DFT results

HfWO5 [Pm], -1% biaxial strain in the (001) plane | r2SCAN (remark: doubtful) | reciprocal of the direction-averaged inverse hole effective mass: 2.623 m₀